{"formula": "PrTeCl", "sg": "P4/nmm", "case": "(001) surface, ending in Te over Pr", "xc": "r2SCAN+rVV10", "remark": "4f levels left out", "mean in-plane tensile surface stress [N/m]": 2.2}
{"formula": "(101)-oriented Ge2LaPd2 surface", "sg": "I4/mmm", "case": "outermost layer half a plane of La, subsurface Pd", "xc": "r²SCAN", "mean in-plane tensile surface stress [N/m]": 0.9}
{"formula": "BiSbTe3", "sg": "P21/m", "case": "(100) surface, ending in Te over SbTe", "xc": "r2SCAN+rVV10", "mean in-plane tensile surface stress [N/m]": 0.0}
{"formula": "(112)-oriented CeIn4Pd surface", "sg": "Cmcm", "case": "outermost layer In, subsurface Pd and CeIn2", "xc": "r²SCAN", "mean in-plane tensile surface stress [N/m]": 1.3}
{"formula": "(130)-oriented CGaNb3 surface", "sg": "Cmcm", "case": "outermost layer Ga, subsurface Nb", "xc": "r²SCAN", "mean in-plane tensile surface stress [N/m]": 2.2}
{"formula": "(11-2)-oriented SbSe2 surface", "sg": "C2/m", "case": "outermost layer SbSe2, subsurface SbSe2", "xc": "r2SCAN+rVV10", "mean in-plane tensile surface stress [N/m]": -0.2}
{"formula": "NbMnP", "sg": "Pnma", "case": "(001) surface, ending in Mn over P", "xc": "r²SCAN", "mean in-plane tensile surface stress [N/m]": 1.7}
{"formula": "(100)-oriented Ge3Li2Nd2 surface", "sg": "Cmcm", "case": "outermost layer Ge3Li2Nd2, subsurface Ge3Li2Nd2", "xc": "r²SCAN", "mean in-plane tensile surface stress [N/m]": 0.0}
{"formula": "(100)-oriented GaPdY surface", "sg": "Pnma", "case": "outermost layer Y, subsurface Ga", "xc": "r²SCAN", "mean in-plane tensile surface stress [N/m]": 0.6}
{"formula": "keutschite (AgAsCu2S4)", "case": "(102) face, outermost layer S, subsurface AgCu2AsS2", "xc": "r²SCAN", "mean in-plane tensile surface stress [N/m]": 0.8}
{"formula": "(111)-oriented Cl6PtTl2 surface", "sg": "Fm-3m", "case": "outermost layer TlCl3, subsurface Pt", "xc": "r2SCAN+rVV10", "mean in-plane tensile surface stress [N/m]": 0.1}
{"formula": "TbIr4B4", "sg": "P42/n", "case": "(001) surface, ending in Ir2B2 over Tb", "xc": "r²SCAN", "mean in-plane tensile surface stress [N/m]": 3.5}
{"formula": "(001)-oriented Ir2LaNbTi surface", "sg": "I-4m2", "case": "outermost layer half a plane of La, subsurface Ir", "xc": "r²SCAN", "mean in-plane tensile surface stress [N/m]": 1.2}
{"formula": "(021)-oriented ScSeTe surface", "sg": "Cmcm", "case": "outermost layer Se, subsurface Te", "xc": "r2SCAN+rVV10", "mean in-plane tensile surface stress [N/m]": 1.0}
{"formula": "(001)-oriented AuEu2Ge3 surface", "sg": "Fmmm", "case": "outermost layer half a plane of Eu, subsurface 2 Ge", "xc": "r²SCAN", "mean in-plane tensile surface stress [N/m]": 0.8}
{"formula": "(100)-oriented Ba3Si4 surface", "sg": "P42/mnm", "case": "outermost layer half a plane of Ba, subsurface Si", "xc": "r²SCAN", "remark": "The ionisation energy lies outside the usual range, so it may be wrong", "mean in-plane tensile surface stress [N/m]": 0.4}
{"formula": "Ca", "sg": "Im-3m", "case": "(211) surface, ending in half a plane of Ca over Ca", "xc": "r²SCAN", "mean in-plane tensile surface stress [N/m]": -0.1}
{"formula": "Gd2CCl", "sg": "R-3m", "case": "(01-12) surface, ending in Gd over CCl", "xc": "r²SCAN", "mean in-plane tensile surface stress [N/m]": 1.3}
{"formula": "CdIn4As4S", "sg": "R3m", "case": "(11-20) surface, ending in CdIn4As4S over CdIn4As4S", "xc": "r2SCAN+rVV10", "mean in-plane tensile surface stress [N/m]": 0.4}
{"formula": "(100)-oriented AsLaO2Ti surface", "sg": "Cmcm", "case": "outermost layer AsLaO2Ti, subsurface AsLaO2Ti", "xc": "r²SCAN", "mean in-plane tensile surface stress [N/m]": 1.0}
{"formula": "(001)-oriented Bi2PtY5 surface", "sg": "Pnma", "case": "outermost layer 2 Y, subsurface Y", "xc": "r2SCAN+rVV10", "mean in-plane tensile surface stress [N/m]": 0.4}
{"formula": "(110)-oriented A15 Nb3Pt surface", "case": "outermost layer half a plane of Nb, subsurface Nb and Pt", "xc": "r²SCAN", "mean in-plane tensile surface stress [N/m]": 2.2}
{"formula": "(10-10)-oriented Al9BaFe2 surface", "sg": "P6/mmm", "case": "outermost layer half a plane of BaAl, subsurface 2 Al", "xc": "r²SCAN", "mean in-plane tensile surface stress [N/m]": 0.6}
{"formula": "C16H20CoN14S2", "sg": "P-1", "case": "(010) surface, ending in H (out of 3 H) over 2 H (out of H2N2), C (out of CH), C, H (out of CH), 2 N (out of H2N2), 2 H (out of 3 H) and CHN", "xc": "r2SCAN+rVV10", "mean in-plane tensile surface stress [N/m]": 0.1}
{"formula": "(10-1)-oriented Al2B2Fe3 surface", "sg": "P2/m", "case": "outermost layer Al, subsurface Fe", "xc": "r²SCAN", "mean in-plane tensile surface stress [N/m]": 2.3}
{"formula": "(100)-oriented tetragonal Ta surface", "sg": "P42/mnm", "case": "outermost layer Ta, subsurface 2 Ta", "xc": "r²SCAN", "mean in-plane tensile surface stress [N/m]": 3.0}
{"formula": "(001)-oriented CoNbSi surface", "sg": "Pnma", "case": "outermost layer Nb, subsurface Si", "xc": "r²SCAN", "mean in-plane tensile surface stress [N/m]": 3.1}
{"formula": "(001)-oriented CaFeNP surface", "sg": "P4/nmm", "case": "outermost layer CaN, subsurface P", "xc": "r²SCAN", "mean in-plane tensile surface stress [N/m]": 1.9}
{"formula": "(101)-oriented AlCu3 surface", "sg": "I4/mmm", "case": "outermost layer half a plane of Cu, subsurface Cu and Al", "xc": "r²SCAN", "mean in-plane tensile surface stress [N/m]": 0.5}
{"formula": "(100)-oriented Cu2HgS2SnTe2 surface", "sg": "C2", "case": "outermost layer half a plane of Cu, subsurface Te", "xc": "r2SCAN+rVV10", "mean in-plane tensile surface stress [N/m]": 0.1}
{"formula": "(100)-oriented STeU surface", "sg": "Pnma", "case": "outermost layer Te, subsurface S", "xc": "r²SCAN", "mean in-plane tensile surface stress [N/m]": 2.1}
{"formula": "(20-1)-oriented BaGaIn surface", "sg": "C2/m", "case": "outermost layer Ba, subsurface Ga", "xc": "r²SCAN", "mean in-plane tensile surface stress [N/m]": 1.3}